Relaxed structures from a DFT study of Al(C2H5)F2 adsorbed on Al-terminated Ni2Al3(10-11)

They can include metastable forms and reference structures, such as a clean host or a free molecule. Learned potentials proposed many of the starting structures, and made any amorphous part.

A slab (Al61C2F2H5Ni30), relaxed in rev-vdW-DF2 with the first 50 atoms held:
100
Lattice="11.7163 0 0 -5.5533 10.3166 0 0 0 27.5" pbc="T T F"
Al 5.361 1.13 6
Al 1.908 3.193 6
Al -1.546 5.256 6
Al 6.716 7.32 6
Al 3.262 9.383 6
Al 2.685 0.572 6.108
Al 8.154 1.882 6.054
Al -0.769 2.635 6.108
Al 4.7 3.946 6.054
Al 7.493 4.698 6.108
Al 1.246 6.009 6.054
Al 4.039 6.762 6.108
Al -2.208 8.072 6.054
Al 0.585 8.825 6.108
Al 6.055 10.136 6.054
Ni 9.837 0.777 7.418
Ni 6.383 2.841 7.418
Ni 2.929 4.904 7.418
Ni -0.524 6.967 7.418
Ni -3.978 9.031 7.418
Ni 7.162 0.221 7.528
Ni 3.708 2.284 7.528
Ni 0.254 4.348 7.528
Ni -3.2 6.411 7.528
Ni 5.063 8.474 7.528
Al 2.598 0.427 8.839
Al -0.856 2.49 8.839
Al 7.407 4.553 8.839
Al 3.953 6.617 8.839
Al 0.499 8.68 8.839
Al 5.391 1.179 8.892
Al 8.184 1.932 8.946
Al 1.937 3.243 8.892
Al 4.73 3.995 8.946
Al -1.517 5.306 8.892
Al 1.276 6.059 8.946
Al 6.746 7.369 8.892
Al -2.178 8.122 8.946
Al 3.292 9.433 8.892
Al 6.085 10.185 8.946
Ni 7.074 0.074 10.257
Ni 3.62 2.138 10.257
Ni 0.166 4.201 10.257
Ni -3.287 6.264 10.257
Ni 4.975 8.328 10.257
Ni 0.945 1.582 10.366
Ni 9.207 3.645 10.366
Ni 5.753 5.708 10.366
Ni 2.299 7.771 10.366
Ni -1.155 9.835 10.366
Al 8.112 1.802 11.647
Al 4.649 3.859 11.637
Al -2.253 7.982 11.649
Al 5.997 10.05 11.627
Al 2.613 0.453 11.704
Al -0.831 2.539 11.747
Al 1.972 3.29 11.741
Al 7.423 4.574 11.714
Al 1.186 5.921 11.672
Al 3.958 6.63 11.698
Al 0.501 8.687 11.713
Al 5.42 1.218 11.762
Al -1.493 5.352 11.781
Al 6.769 7.41 11.766
Al 3.31 9.469 11.77
Ni 0.827 1.386 13.149
Ni 9.111 3.476 13.238
Ni 5.642 5.526 13.17
Ni 2.201 7.606 13.194
Ni -1.267 9.679 13.173
Ni 9.879 0.843 13.254
Ni 6.42 2.915 13.258
Ni 2.965 5.002 13.268
Ni -0.464 7.019 13.327
Ni -3.926 9.113 13.25
Al 7.987 1.615 14.426
Al 1.861 3.174 14.41
Al 4.519 3.688 14.411
Al 4.119 6.853 14.441
Al -2.333 7.873 14.428
Al 5.893 9.839 14.404
Al 2.693 0.644 14.464
Al 5.321 1.126 14.465
Al -0.752 2.585 14.545
Al 7.478 4.723 14.466
Al -1.624 5.277 14.543
Al 6.767 7.268 14.469
Al 0.607 8.907 14.459
Al 3.241 9.372 14.479
Al 1.198 5.886 14.56
F -1.415 5.114 16.448
F 1.125 5.633 16.411
Al 0.089 4.1 16.649
H 0.321 1.26 17.982
H 10.476 1.915 18.499
C 0.379 3.402 18.459
C -0.154 1.976 18.673
H 1.462 3.439 18.669
H -0.089 4.102 19.175
H 0.032 1.614 19.696

A slab (Al61C2F2H5Ni30), relaxed in rev-vdW-DF2 with the first 50 atoms held:
100
Lattice="11.7163 0 0 -5.5533 10.3166 0 0 0 27.5" pbc="T T F"
Al 5.361 1.13 6
Al 1.908 3.193 6
Al -1.546 5.256 6
Al 6.716 7.32 6
Al 3.262 9.383 6
Al 2.685 0.572 6.107
Al 8.154 1.882 6.054
Al -0.769 2.635 6.107
Al 4.7 3.946 6.054
Al 7.493 4.698 6.107
Al 1.246 6.009 6.054
Al 4.039 6.762 6.107
Al -2.208 8.072 6.054
Al 0.585 8.825 6.107
Al 6.055 10.136 6.054
Ni 9.837 0.777 7.418
Ni 6.383 2.841 7.418
Ni 2.929 4.904 7.418
Ni -0.524 6.967 7.418
Ni -3.978 9.031 7.418
Ni 7.162 0.221 7.528
Ni 3.708 2.284 7.528
Ni 0.254 4.348 7.528
Ni -3.2 6.411 7.528
Ni 5.063 8.474 7.528
Al 2.598 0.427 8.839
Al -0.856 2.49 8.839
Al 7.407 4.553 8.839
Al 3.953 6.617 8.839
Al 0.499 8.68 8.839
Al 5.391 1.179 8.892
Al 8.184 1.932 8.946
Al 1.937 3.243 8.892
Al 4.73 3.995 8.946
Al -1.517 5.306 8.892
Al 1.276 6.059 8.946
Al 6.746 7.369 8.892
Al -2.178 8.122 8.946
Al 3.292 9.433 8.892
Al 6.085 10.185 8.946
Ni 7.074 0.074 10.257
Ni 3.62 2.138 10.257
Ni 0.166 4.201 10.257
Ni -3.287 6.264 10.257
Ni 4.975 8.328 10.257
Ni 0.945 1.582 10.366
Ni 9.207 3.645 10.366
Ni 5.753 5.708 10.366
Ni 2.299 7.771 10.366
Ni -1.155 9.835 10.366
Al 8.122 1.797 11.643
Al 4.65 3.861 11.63
Al 1.187 5.94 11.643
Al -0.84 2.509 11.72
Al 7.427 4.585 11.715
Al 3.971 6.65 11.715
Al 6.781 7.428 11.709
Al -2.27 7.985 11.686
Al 0.509 8.703 11.72
Al 6.007 10.039 11.687
Al 2.62 0.463 11.751
Al 5.431 1.218 11.753
Al 1.952 3.297 11.753
Al -1.487 5.35 11.772
Al 3.316 9.479 11.773
Ni 0.837 1.415 13.188
Ni 9.094 3.468 13.194
Ni 5.626 5.495 13.18
Ni 2.198 7.588 13.194
Ni -3.93 9.113 13.243
Ni -1.25 9.661 13.187
Ni 9.944 0.832 13.33
Ni 6.459 2.921 13.252
Ni 2.965 5.008 13.251
Ni -0.526 7.087 13.329
Al 6.702 7.298 14.337
Al 5.393 1.104 14.441
Al 8.017 1.585 14.407
Al 1.869 3.209 14.44
Al 4.5 3.612 14.377
Al 1.05 5.748 14.407
Al -0.734 2.741 14.464
Al 7.499 4.752 14.481
Al -1.64 5.3 14.465
Al 4.083 6.79 14.481
Al 0.663 8.906 14.463
Al 3.346 9.32 14.466
Al 2.756 0.691 14.551
Al -2.352 7.976 14.646
Al 6.041 9.963 14.651
F -2.616 8.359 16.46
F -5.21 9.908 16.472
Al -3.373 10.043 16.827
H 4.392 0.906 18.688
C -3.144 10.276 18.763
H -1.105 9.465 18.897
H 1.865 0.865 19.082
C 3.889 0.056 19.175
H -3.632 9.433 19.284
H 4.01 0.188 20.262

A slab (Al61C2F2H5Ni30), relaxed in rev-vdW-DF2 with the first 50 atoms held:
100
Lattice="11.7163 0 0 -5.5533 10.3166 0 0 0 27.5" pbc="T T F"
Al 5.361 1.13 6
Al 1.908 3.193 6
Al -1.546 5.256 6
Al 6.716 7.32 6
Al 3.262 9.383 6
Al 2.685 0.572 6.108
Al 8.154 1.882 6.054
Al -0.769 2.635 6.108
Al 4.7 3.946 6.054
Al 7.493 4.698 6.108
Al 1.246 6.009 6.054
Al 4.039 6.762 6.108
Al -2.208 8.072 6.054
Al 0.585 8.825 6.108
Al 6.055 10.136 6.054
Ni 9.837 0.777 7.418
Ni 6.383 2.841 7.418
Ni 2.929 4.904 7.418
Ni -0.524 6.967 7.418
Ni -3.978 9.031 7.418
Ni 7.162 0.221 7.528
Ni 3.708 2.284 7.528
Ni 0.254 4.348 7.528
Ni -3.2 6.411 7.528
Ni 5.063 8.474 7.528
Al 2.598 0.427 8.839
Al -0.856 2.49 8.839
Al 7.407 4.553 8.839
Al 3.953 6.617 8.839
Al 0.499 8.68 8.839
Al 5.391 1.179 8.892
Al 8.184 1.932 8.946
Al 1.937 3.243 8.892
Al 4.73 3.995 8.946
Al -1.517 5.306 8.892
Al 1.276 6.059 8.946
Al 6.746 7.369 8.892
Al -2.178 8.122 8.946
Al 3.292 9.433 8.892
Al 6.085 10.185 8.946
Ni 7.074 0.074 10.257
Ni 3.62 2.138 10.257
Ni 0.166 4.201 10.257
Ni -3.287 6.264 10.257
Ni 4.975 8.328 10.257
Ni 0.945 1.582 10.366
Ni 9.207 3.645 10.366
Ni 5.753 5.708 10.366
Ni 2.299 7.771 10.366
Ni -1.155 9.835 10.366
Al 8.108 1.792 11.649
Al 4.643 3.86 11.627
Al 1.205 5.928 11.647
Al -2.259 7.985 11.637
Al 2.603 0.44 11.698
Al -0.853 2.497 11.713
Al 7.422 4.58 11.704
Al 3.978 6.665 11.747
Al 6.781 7.416 11.742
Al 0.515 8.701 11.714
Al 5.995 10.047 11.672
Al 5.415 1.22 11.766
Al 1.956 3.279 11.77
Al -1.487 5.344 11.762
Al 3.316 9.478 11.782
Ni 5.635 5.513 13.149
Ni 0.846 1.416 13.194
Ni 9.095 3.489 13.173
Ni 2.204 7.603 13.238
Ni -1.266 9.653 13.17
Ni 9.898 0.829 13.327
Ni 6.435 2.923 13.251
Ni 2.971 4.97 13.254
Ni -0.488 7.042 13.258
Ni -3.942 9.128 13.268
Al 2.764 0.663 14.441
Al 8.029 1.683 14.428
Al 4.538 3.649 14.404
Al 1.079 5.742 14.426
Al 6.669 7.301 14.411
Al -2.389 7.815 14.411
Al 5.413 1.078 14.469
Al -0.747 2.718 14.459
Al 1.887 3.182 14.479
Al 7.501 4.771 14.464
Al -1.587 5.253 14.464
Al 4.057 6.712 14.544
Al 0.57 8.85 14.466
Al 3.185 9.403 14.543
Al 6.007 10.013 14.56
F 3.397 9.241 16.448
F 5.934 9.764 16.41
Al 4.902 8.229 16.648
H 5.221 5.391 17.975
H 3.633 5.99 18.475
C 5.199 7.532 18.457
C 4.714 6.088 18.662
H 6.279 7.605 18.677
H 4.701 8.212 19.171
H 4.901 5.729 19.686

A slab (Al61C2F2H5Ni30), relaxed in rev-vdW-DF2 with the first 50 atoms held:
100
Lattice="11.7163 0 0 -5.5533 10.3166 0 0 0 27.5" pbc="T T F"
Al 5.361 1.13 6
Al 1.908 3.193 6
Al -1.546 5.256 6
Al 6.716 7.32 6
Al 3.262 9.383 6
Al 2.685 0.572 6.107
Al 8.154 1.882 6.054
Al -0.769 2.635 6.107
Al 4.7 3.946 6.054
Al 7.493 4.698 6.107
Al 1.246 6.009 6.054
Al 4.039 6.762 6.107
Al -2.208 8.072 6.054
Al 0.585 8.825 6.107
Al 6.055 10.136 6.054
Ni 9.837 0.777 7.418
Ni 6.383 2.841 7.418
Ni 2.929 4.904 7.418
Ni -0.524 6.967 7.418
Ni -3.978 9.031 7.418
Ni 7.162 0.221 7.528
Ni 3.708 2.284 7.528
Ni 0.254 4.348 7.528
Ni -3.2 6.411 7.528
Ni 5.063 8.474 7.528
Al 2.598 0.427 8.839
Al -0.856 2.49 8.839
Al 7.407 4.553 8.839
Al 3.953 6.617 8.839
Al 0.499 8.68 8.839
Al 5.391 1.179 8.892
Al 8.184 1.932 8.946
Al 1.937 3.243 8.892
Al 4.73 3.995 8.946
Al -1.517 5.306 8.892
Al 1.276 6.059 8.946
Al 6.746 7.369 8.892
Al -2.178 8.122 8.946
Al 3.292 9.433 8.892
Al 6.085 10.185 8.946
Ni 7.074 0.074 10.257
Ni 3.62 2.138 10.257
Ni 0.166 4.201 10.257
Ni -3.287 6.264 10.257
Ni 4.975 8.328 10.257
Ni 0.945 1.582 10.366
Ni 9.207 3.645 10.366
Ni 5.753 5.708 10.366
Ni 2.299 7.771 10.366
Ni -1.155 9.835 10.366
Al 1.214 5.924 11.642
Al -2.258 7.987 11.63
Al 5.995 10.067 11.642
Al 2.616 0.46 11.715
Al 5.426 1.239 11.709
Al 8.092 1.796 11.687
Al -0.847 2.513 11.72
Al 4.653 3.85 11.686
Al 3.968 6.635 11.72
Al 0.519 8.712 11.715
Al 1.962 3.29 11.772
Al 7.429 4.591 11.752
Al -1.476 5.345 11.752
Al 6.761 7.424 11.752
Al 3.321 9.477 11.772
Ni 0.842 1.399 13.193
Ni 6.433 2.923 13.243
Ni 9.11 3.472 13.19
Ni 5.647 5.541 13.19
Ni 2.186 7.595 13.193
Ni -1.282 9.622 13.18
Ni 9.835 0.897 13.329
Ni 3.035 4.959 13.329
Ni -0.449 7.048 13.252
Ni -3.943 9.135 13.252
Al 5.348 1.107 14.336
Al -1.515 5.232 14.44
Al 1.11 5.712 14.406
Al 6.679 7.336 14.44
Al -2.406 7.74 14.378
Al 5.858 9.874 14.406
Al 2.729 0.602 14.48
Al -0.692 2.716 14.463
Al 1.99 3.131 14.465
Al 4.074 6.868 14.463
Al 0.591 8.878 14.481
Al 3.168 9.427 14.465
Al 8.008 1.786 14.648
Al 4.684 3.772 14.647
Al 7.564 4.816 14.56
F 7.742 2.165 16.459
F 5.142 3.72 16.457
Al 6.984 3.851 16.841
C 7.06 3.986 18.799
H 8.118 4.017 19.112
H 6.631 4.956 19.105
H 6.758 1.854 19.241
H 5.261 2.802 19.237
C 6.327 2.832 19.508
H 6.381 2.921 20.605

A slab (Al61C2F2H5Ni30), relaxed in rev-vdW-DF2 with the first 50 atoms held:
100
Lattice="11.7163 0 0 -5.5533 10.3166 0 0 0 27.5" pbc="T T F"
Al 5.361 1.13 6
Al 1.908 3.193 6
Al -1.546 5.256 6
Al 6.716 7.32 6
Al 3.262 9.383 6
Al 2.685 0.572 6.108
Al 8.154 1.882 6.054
Al -0.769 2.635 6.108
Al 4.7 3.946 6.054
Al 7.493 4.698 6.108
Al 1.246 6.009 6.054
Al 4.039 6.762 6.108
Al -2.208 8.072 6.054
Al 0.585 8.825 6.108
Al 6.055 10.136 6.054
Ni 9.837 0.777 7.418
Ni 6.383 2.841 7.418
Ni 2.929 4.904 7.418
Ni -0.524 6.967 7.418
Ni -3.978 9.031 7.418
Ni 7.162 0.221 7.528
Ni 3.708 2.284 7.528
Ni 0.254 4.348 7.528
Ni -3.2 6.411 7.528
Ni 5.063 8.474 7.528
Al 2.598 0.427 8.839
Al -0.856 2.49 8.839
Al 7.407 4.553 8.839
Al 3.953 6.617 8.839
Al 0.499 8.68 8.839
Al 5.391 1.179 8.892
Al 8.184 1.932 8.946
Al 1.937 3.243 8.892
Al 4.73 3.995 8.946
Al -1.517 5.306 8.892
Al 1.276 6.059 8.946
Al 6.746 7.369 8.892
Al -2.178 8.122 8.946
Al 3.292 9.433 8.892
Al 6.085 10.185 8.946
Ni 7.074 0.074 10.257
Ni 3.62 2.138 10.257
Ni 0.166 4.201 10.257
Ni -3.287 6.264 10.257
Ni 4.975 8.328 10.257
Ni 0.945 1.582 10.366
Ni 9.207 3.645 10.366
Ni 5.753 5.708 10.366
Ni 2.299 7.771 10.366
Ni -1.155 9.835 10.366
Al 8.108 1.792 11.649
Al 4.643 3.86 11.627
Al 1.205 5.928 11.647
Al -2.259 7.985 11.637
Al 2.603 0.44 11.698
Al -0.853 2.497 11.713
Al 7.422 4.58 11.705
Al 3.978 6.665 11.747
Al 6.781 7.416 11.742
Al 0.516 8.701 11.714
Al 5.995 10.047 11.672
Al 5.415 1.22 11.766
Al 1.956 3.279 11.77
Al -1.487 5.344 11.762
Al 3.316 9.478 11.782
Ni 5.635 5.512 13.149
Ni 0.847 1.416 13.193
Ni 9.095 3.489 13.172
Ni 2.204 7.603 13.238
Ni -1.265 9.653 13.17
Ni 9.898 0.828 13.328
Ni 6.436 2.923 13.251
Ni 2.972 4.97 13.254
Ni -0.488 7.042 13.258
Ni -3.942 9.128 13.268
Al 2.765 0.663 14.441
Al 8.029 1.683 14.429
Al 4.537 3.648 14.404
Al 1.079 5.742 14.425
Al 6.67 7.3 14.412
Al -2.388 7.815 14.411
Al 5.414 1.078 14.468
Al -0.747 2.717 14.459
Al 1.886 3.182 14.479
Al 7.501 4.771 14.464
Al -1.587 5.253 14.464
Al 4.057 6.712 14.543
Al 0.571 8.849 14.467
Al 3.185 9.403 14.544
Al 6.009 10.014 14.56
F 3.401 9.239 16.45
F 5.936 9.764 16.41
Al 4.907 8.227 16.646
H 5.455 5.4 17.914
H 3.801 5.829 18.373
C 5.211 7.515 18.448
C 4.861 6.025 18.6
H 6.272 7.684 18.706
H 4.627 8.123 19.162
H 5.049 5.657 19.621
